Simulation summary

crystal & system & theory & remark & core-level Ir 4f7/2 binding energy (from the Fermi level, calibrated to one measured line) [eV] & core-level Ir 4f7/2 binding-energy shift (relative to the substrate's own line) [eV] \\
\hline
Ir(111) with a quarter monolayer of O adsorbed at fcc hollows in a (2×2) pattern & surface Ir atom (bonded to 9 Ir, and to C of the adsorbate; 1.2 Å below the adsorbate-free surface's top heavy atom) beside intact adsorbed HCHO, adsorbate coverage of 0.98 per nm² & RPBE ΔSCF on r²SCAN+rVV10 geometries & at best metastable, as a reacted form is lower & 60.34 & -0.47 \\